{"compound": "NbNiSi", "space_group": "I4/mmm", "method": "HSEsol+SOC", "density of states within about 0.2 eV of the Fermi level [states/eV per atom]": 0.365}
{"compound": "AuLi₃Pt₂", "space_group": "P4/mmm", "system": "3 GPa", "method": "DFT-LDA", "volume [Å³/atom]": 12.8}
{"compound": "Au₂CdSe₃SiTe", "space_group": "Cm", "method": "DFT (PBEsol)", "shear modulus (Hill average) [GPa]": 14.48, "Young's modulus (Hill average) [GPa]": 38.53, "highest zone-centre vibration of the computed cell [cm⁻¹]": 407.6, "Poisson's ratio (Hill average)": 0.330, "longitudinal speed of sound in a polycrystal [km/s]": 2.771, "transverse speed of sound in a polycrystal [km/s]": 1.395}
{"compound": "C₃Cd₂N₆Zn", "space_group": "C2/m", "system": "(010) in-plane biaxial strain of -1%", "method": "PET-MAD-S 1.6 (machine-learned potential)", "energy relative to the unstrained cell [meV/atom]": 1.614, "mean in-plane stress, positive in tension [GPa]": -2.131}
{"compound": "MnRhSb", "space_group": "F-43m", "method": "r2SCAN+rVV10", "density of states within about 0.4 eV of the Fermi level [states/eV per atom]": 0.584, "spin polarisation near the Fermi level [%]": 5.36, "largest spin moment on one atom [μB]": 4.001}
{"compound": "Se₂Te", "space_group": "C2", "system": "2 GPa", "method": "optB88-vdW", "volume [Å³/atom]": 26.7}
{"compound": "BeSe₂Te₂Zn₃", "space_group": "Pmm2", "method": "PET-OMat-S+D3(BJ) (machine-learned potential)", "remark": "without LO-TO splitting", "top optical phonon [cm-1]": 486}
{"compound": "AgFPbTe", "space_group": "P4/nmm", "system": "6 GPa", "method": "DFT (PBEsol)", "volume [Å³/atom]": 20.0}